crystal & method & remark & result \\
\hline
glassy Se-Si (44 at.% Si, balance Se) & r²SCAN+rVV10 & a learned potential made the glass & harmonic heat capacity (500 K) 0.419 J/(g K); harmonic heat capacity (600 K) 0.425 J/(g K) \\
glassy Zr-Te-O (cation ratio Zr:Te = 39:61) & r²SCAN+rVV10 & a learned potential made the glass & harmonic heat capacity (500 K) 0.462 J/(g K); harmonic heat capacity (600 K) 0.477 J/(g K) \\
glassy aluminum hafnium oxide (Hf/(Al+Hf) = 0.49) & r²SCAN+rVV10 & a learned potential made the glass & harmonic heat capacity (100 K) 0.134 J/(g K); harmonic heat capacity (150 K) 0.212 J/(g K); harmonic heat capacity (200 K) 0.279 J/(g K); harmonic heat capacity (250 K) 0.332 J/(g K); harmonic heat capacity (300 K) 0.372 J/(g K); harmonic heat capacity (400 K) 0.426 J/(g K) \\
glassy SiLaBON (21.5 at.% Si, 16 at.% La, 2.4 at.% B, 39.1 at.% O and 21 at.% N) & r²SCAN+rVV10 & a learned potential made the glass & harmonic heat capacity (100 K) 0.184 J/(g K); harmonic heat capacity (150 K) 0.270 J/(g K); harmonic heat capacity (200 K) 0.340 J/(g K); harmonic heat capacity (250 K) 0.397 J/(g K); harmonic heat capacity (300 K) 0.442 J/(g K); harmonic heat capacity (400 K) 0.509 J/(g K) \\
glassy aluminum zirconium titanium hafnium oxide (Zr/(Al+Zr+Ti+Hf) = 0.16, Ti/(Al+Zr+Ti+Hf) = 0.1, Hf/(Al+Zr+Ti+Hf) = 0.05) & r²SCAN+rVV10 & a learned potential made the glass & harmonic heat capacity (100 K) 0.190 J/(g K); harmonic heat capacity (150 K) 0.327 J/(g K); harmonic heat capacity (200 K) 0.445 J/(g K); harmonic heat capacity (250 K) 0.540 J/(g K); harmonic heat capacity (300 K) 0.613 J/(g K); harmonic heat capacity (400 K) 0.711 J/(g K) \\
glassy silicon boron calcium oxide (B/(Si+B+Ca) = 0.21, Ca/(Si+B+Ca) = 0.08) & r²SCAN+rVV10 & a learned potential made the glass; the cells have voids & harmonic heat capacity (100 K) 0.282 J/(g K); harmonic heat capacity (150 K) 0.430 J/(g K); harmonic heat capacity (200 K) 0.557 J/(g K); harmonic heat capacity (250 K) 0.664 J/(g K); harmonic heat capacity (300 K) 0.755 J/(g K); harmonic heat capacity (400 K) 0.897 J/(g K) \\
glassy silicon phosphorus boron aluminum oxide (P/(Si+P+B+Al) = 0.2, B/(Si+P+B+Al) = 0.09, Al/(Si+P+B+Al) = 0.07) & r²SCAN+rVV10 & a learned potential made the glass & harmonic heat capacity (100 K) 0.267 J/(g K); harmonic heat capacity (150 K) 0.417 J/(g K); harmonic heat capacity (200 K) 0.544 J/(g K); harmonic heat capacity (250 K) 0.652 J/(g K); harmonic heat capacity (300 K) 0.743 J/(g K); harmonic heat capacity (400 K) 0.884 J/(g K) \\
glassy zirconium lanthanum barium germanium oxide (La/(Zr+La+Ba+Ge) = 0.38, Ba/(Zr+La+Ba+Ge) = 0.15, Ge/(Zr+La+Ba+Ge) = 0.07) & r²SCAN+rVV10 & a learned potential made the glass & harmonic heat capacity (100 K) 0.180 J/(g K); harmonic heat capacity (150 K) 0.257 J/(g K); harmonic heat capacity (200 K) 0.313 J/(g K); harmonic heat capacity (250 K) 0.352 J/(g K); harmonic heat capacity (300 K) 0.379 J/(g K); harmonic heat capacity (400 K) 0.413 J/(g K) \\
glassy titanium lanthanum oxide (Ti$_{0.76}$La$_{0.24}$O$_{1.88}$) & r²SCAN+rVV10 & a learned potential made the glass & harmonic heat capacity (100 K) 0.212 J/(g K); harmonic heat capacity (150 K) 0.329 J/(g K); harmonic heat capacity (200 K) 0.420 J/(g K); harmonic heat capacity (250 K) 0.489 J/(g K); harmonic heat capacity (300 K) 0.539 J/(g K); harmonic heat capacity (400 K) 0.604 J/(g K) \\
amorphous Si10Se90 & r²SCAN+rVV10 & a learned potential made the glass & harmonic heat capacity (100 K) 0.229 J/(g K); harmonic heat capacity (150 K) 0.271 J/(g K); harmonic heat capacity (200 K) 0.294 J/(g K); harmonic heat capacity (250 K) 0.307 J/(g K); harmonic heat capacity (300 K) 0.316 J/(g K); harmonic heat capacity (400 K) 0.325 J/(g K) \\
glassy zirconium lanthanum oxide (Zr$_{0.92}$La$_{0.08}$O$_{1.96}$) & r²SCAN+rVV10 & a learned potential made the glass & harmonic heat capacity (100 K) 0.174 J/(g K); harmonic heat capacity (150 K) 0.274 J/(g K); harmonic heat capacity (200 K) 0.351 J/(g K); harmonic heat capacity (250 K) 0.407 J/(g K); harmonic heat capacity (300 K) 0.447 J/(g K); harmonic heat capacity (400 K) 0.497 J/(g K) \\
melt-quenched amorphous Fe-Co-Ta-Zr (15 at.% Co, 10 at.% Ta and 6 at.% Zr, balance Fe) & r2SCAN & a learned potential made the glass & harmonic heat capacity (500 K) 0.340 J/(g K); harmonic heat capacity (600 K) 0.343 J/(g K) \\
glassy S-Se-Ga-Te (27 at.% Se, 22 at.% Ga and 21 at.% Te, balance S) & r²SCAN+rVV10 & a learned potential made the glass & harmonic heat capacity (100 K) 0.220 J/(g K); harmonic heat capacity (150 K) 0.268 J/(g K); harmonic heat capacity (200 K) 0.294 J/(g K); harmonic heat capacity (250 K) 0.309 J/(g K); harmonic heat capacity (300 K) 0.318 J/(g K); harmonic heat capacity (400 K) 0.327 J/(g K) \\
glassy HfSrON (25.1 at.% Hf, 15.4 at.% Sr, 47.6 at.% O and 11.9 at.% N) & r²SCAN+rVV10 & a learned potential made the glass & harmonic heat capacity (100 K) 0.141 J/(g K); harmonic heat capacity (150 K) 0.198 J/(g K); harmonic heat capacity (200 K) 0.241 J/(g K); harmonic heat capacity (250 K) 0.271 J/(g K); harmonic heat capacity (300 K) 0.293 J/(g K); harmonic heat capacity (400 K) 0.321 J/(g K) \\
glassy ITZO (Zn:In:Sn = 75:17:8) & r²SCAN+rVV10 & a learned potential made the glass & harmonic heat capacity (500 K) 0.512 J/(g K); harmonic heat capacity (600 K) 0.525 J/(g K) \\
amorphous Ge44Si13S30Te13 & r²SCAN+rVV10 & a learned potential made the glass & harmonic heat capacity (100 K) 0.230 J/(g K); harmonic heat capacity (150 K) 0.291 J/(g K); harmonic heat capacity (200 K) 0.327 J/(g K); harmonic heat capacity (250 K) 0.349 J/(g K); harmonic heat capacity (300 K) 0.363 J/(g K); harmonic heat capacity (400 K) 0.379 J/(g K) \\